Simulation summary

Al5GaN6 (#156), Sc replacing Al (site 3 of 5), 1-in-20 replacement / MACE-MPA-0 (machine-learned potential) / ΔE_sub: 0.17 eV
BiKTe2 (#166), As replacing Te, -0.8% (0001) epitaxial strain, dopant fraction 1/14 / LDA (remark: doubtful: it includes the strain energy of another functional's geometry) / ΔE_sub: 1.79 eV
Y2LaN3 (#164), S replacing N (next to 3 La and 3 Y), 1-in-12 replacement / WC (remark: doubtful: it includes the strain energy of another functional's geometry) / ΔE_sub: -0.37 eV
MoP (P3m1), S substituting for P, 1 in 18 / rVV10 (remark: doubtful: it includes the strain energy of another functional's geometry) / ΔE_sub: 0.39 eV
MoWTe4 (#187), Bi replacing Te (next to 3 W), 1-in-16 replacement / PBE (remark: doubtful: it includes the strain energy of another functional's geometry) / ΔE_sub: 1.65 eV
Zr2O2TeS (#4), N replacing S, 1-in-4 replacement / PET-OMat-S+D3(BJ) (machine-learned potential) / ΔE_sub: 1.83 eV
NiCo2Si6 (#164), Zn replacing Co, 1-in-8 replacement / MACE-MPA-0 (machine-learned potential) / ΔE_sub: 3.43 eV
Al2PAs (#160), Mg replacing Al (next to 1 As and 3 P), 1-in-14 replacement / r²SCAN / ΔE_sub: 1.09 eV
ringwoodite (magnesium orthosilicate), In replacing Si, 1-in-4 replacement / PBEsol (remark: doubtful) / ΔE_sub: 6.45 eV
Al2SbAs (#115), P replacing As, 1-in-8 replacement / PET-MAD-S 1.6 (machine-learned potential) / ΔE_sub: -0.06 eV
Al2B3P5 (#8), Si replacing B (site 3 of 3), 1-in-9 replacement / PBEsol / ΔE_sub: 0.53 eV
MoW2NbSe8 (#25), S replacing Se (next to 2 Mo and 1 W), 1-in-16 replacement / MACE-MPA-0 (machine-learned potential) (remark: doubtful: it includes the strain energy of another functional's geometry) / ΔE_sub: -0.24 eV
Ga7AsSb6 (#8), S replacing Sb (site 3 of 6), 1-in-18 replacement / r2SCAN+rVV10 (remark: doubtful: it includes the strain energy of another functional's geometry) / ΔE_sub: 0.01 eV
Ga4As3P (#215), Si replacing Ga, 1-in-16 replacement / PET-OMat-S (machine-learned potential) / ΔE_sub: 0.87 eV
MoZrN2 (#187), O replacing N, 1-in-18 replacement / PBE / ΔE_sub: -1.51 eV
hafnium nickel tin half-Heusler, In replacing Sn, 1-in-8 replacement / r²SCAN / ΔE_sub: 1.11 eV
PbFI, Au replacing Pb in a sheet, in-plane ε_xx = ε_yy = +1.5%, 1/8 substitution / LDA / ΔE_sub: 3.54 eV
Ti2Si3C5 (#156), vanadium replacing Ti (site 1 of 2), 1-in-6 replacement / MS2 (remark: doubtful: it includes the strain energy of another functional's geometry) / ΔE_sub: 0.97 eV
AlGa5P3As3 (#6), Te replacing As (site 2 of 3), 1-in-6 replacement / PBEsol (remark: doubtful) / ΔE_sub: 1.06 eV
MoSnSi (P3212), Bi substituting for Sn, 1 in 9 / PBEsol / ΔE_sub: 1.83 eV
In3GaSe4 (P3m1), P substituting for Se (site 1 of 4), 1 in 16 / PET-OMat-S+D3(BJ) (machine-learned potential) / ΔE_sub: 1.54 eV
Be2Ir4GaAl (R-3m), Ge substituting for Al, 1 in 4 / r²SCAN / ΔE_sub: 1.32 eV
Mg2Li3 (#156), Cd replacing Li (site 2 of 6), 1-in-24 replacement / PBEsol / ΔE_sub: -0.66 eV
WGeSi (I4mm), Al substituting for Ge, 1 in 9 / PET-OMat-S (machine-learned potential) / ΔE_sub: -0.60 eV
trigonal cesium antimony chloride (#150), Pb replacing Sb, 1-in-4 replacement / PBEsol / ΔE_sub: 0.26 eV
Sn2Si5Ge7 (Cm), Ga substituting for Si (site 3 of 5), 1 in 15 / r²SCAN (remark: doubtful) / ΔE_sub: -0.35 eV
Ag (Fm-3m), Cu substituting for Ag, 1 in 27 / r2SCAN+rVV10 / ΔE_sub: 0.43 eV
SnC7 (#215), Sb replacing Sn, 1-in-4 replacement / PW91 (remark: doubtful: it includes the strain energy of another functional's geometry) / ΔE_sub: 1.27 eV
Ga2NP (#160), S replacing P, 1-in-7 replacement / PBEsol / ΔE_sub: -0.69 eV
In3P2As (#156), Cd replacing In (next to 3 As and 1 P), 1-in-12 replacement / SCAN (remark: doubtful: it includes the strain energy of another functional's geometry) / ΔE_sub: 0.94 eV
AlB2P3 (P3m1), Zn substituting for Al, 1 in 4 / rSCAN (remark: doubtful: it includes the strain energy of another functional's geometry) / ΔE_sub: 0.41 eV
NbP (I41md), As substituting for P, under -2% of biaxial strain in the (001) plane, 1 in 18 / PBE (remark: doubtful) / ΔE_sub: 0.93 eV